DFT results

With r2SCAN+DMFT at 600 K with no U on the anions, we obtain for Mg4VO5 (I4/m) a photon energy at which an insulator's DMFT absorption coefficient reaches 5 μm⁻¹ of 4.2 eV, a DMFT solar absorptance of an insulating film 200 nm thick of 0.00 %, an α_DMFT(λ = 633 nm) of 0.0 per μm, a 633 nm optical reflectivity within DMFT of 8 % and a paramagnetic band gap in the DMFT optical calculation of 2.5 eV.

With r2SCAN+DMFT at 600 K with no U on the anions, we obtain for triclinic manganese chromium vanadium oxide (MnCrVO6) (P-1) a photon energy at which an insulator's DMFT absorption coefficient reaches 5 μm⁻¹ of 2.3 eV, a DMFT solar absorptance of an insulating film 200 nm thick of 29 %, an α_DMFT(λ = 633 nm) of 1.5 per μm, a 633 nm optical reflectivity within DMFT of 20 % and a paramagnetic band gap in the DMFT optical calculation of 1.8 eV.

Calculations on ilmenite nickel titanate (R-3) with r2SCAN+DMFT at 600 K with no U on the anions yield a photon energy at which an insulator's DMFT absorption coefficient reaches 5 μm⁻¹ of 3.2 eV, a DMFT solar absorptance of a 200 nm film of 4 %, an α_DMFT(λ = 633 nm) of 0.0 per μm, a 633 nm optical reflectivity within DMFT of 17 % and a paramagnetic band gap in the DMFT optical calculation of 3.1 eV.